{"compound": "Zn2SeTe", "space_group": "R3m", "method": "GGA-PBE", "formation enthalpy [eV per atom]": -0.56}